Crystal; Space group; Case; Functional; Remark; Result
surface-hydroxylated (0001) α-Al2O3 (areal density of bridging OH = 15.3 nm⁻²); -; "O atom (in C10H14IrO4; bonded to C; accepting 2 H bonds from O) of the adsorbed product of the step O-H* + Ir(acac)3 → O-Ir(acac)2* + Hacac, at a coverage of 0.73/nm²"; r2SCAN on r2SCAN+rVV10 geometries; the product may have lower forms; "Bader charge of O (ground state) -1.22 e; Bader charge of O (with the core hole, counting its charge) -0.74 e; adsorbate's gain of Bader electrons with the core hole (which overstates the charge transfer) 0.17"
monoclinic HfO2(-111) hydroxylated to 2.3 bridged and 2.3 terminal OH groups/nm²; -; "O atom (in C8H11O2Si; bonded to C and Si, and to Hf of the surface; one of 2 alike) of the adsorbed product of the step O-H* + SiPh(OMe)3 → O-SiPh(OMe)2* + MeOH, at a coverage of 0.76/nm²"; r2SCAN on r2SCAN+rVV10 geometries; the product may have lower forms; "Bader charge of O (ground state) -1.36 e; Bader charge of O (with the core hole, counting its charge) -0.80 e; adsorbate's gain of Bader electrons with the core hole (which overstates the charge transfer) 0.19; range of the initial-state O 1s shifts over the like atoms (highest less lowest) 0.18 eV"
alpha-quartz silica; P3_221; pair made of an Al substitutional on Si and a C substitutional on O, charge state +1; r²SCAN; -; "Bader charge of O (one atom 1.6 Å from the defect's centre) -1.30 e; Bader charge of O (one atom 1.9 Å from the defect's centre) -1.59 e; Bader charge of O (one atom 2.1 Å from the defect's centre) -1.62 e; Bader charge of Si (one atom 2.7 Å from the defect's centre) 3.12 e; Bader charge of O (one atom 2.9 Å from the defect's centre) -1.66 e; Bader charge of O (one atom 3.2 Å from the defect's centre) -1.61 e"
clean a-InGaZnO4 slab; -; "O atom (bonded to H and O, and to Zn of the surface; donating an H bond to O) of intact adsorbed H2O2, at a coverage of 0.86/nm²"; r2SCAN on r2SCAN+rVV10 geometries; "one small patch, and a learned potential made the glass; at best metastable, as a reacted form is lower"; Bader charge of O (ground state) -0.74 e
hydroxylated monoclinic ZrO2 (-111) facet with 4.5 μ-OH groups per nm²; -; "surface O atom (bonded to 2 H and Zr; donating an H bond to O; 0.9 Å above the adsorbate-free surface's top heavy atom) beside reacted CF3COOH (split into C2F3O2 (on Zr) and H (on O)), at a coverage of 0.75/nm²"; r2SCAN on r2SCAN+rVV10 geometries; other products may be lower; "Bader charge of O (ground state) -1.33 e; Bader charge of O (with the core hole, counting its charge) -0.86 e"